Calculated properties

Crystal; Symmetry; Functional; Result
CuWO4; P-1; DFT-r2SCAN; electron effective mass 5.50 m_0
Rb2TlPuCl6; P21/c; r2SCAN+rVV10; net magnetization 0.50 Bohr magnetons per atom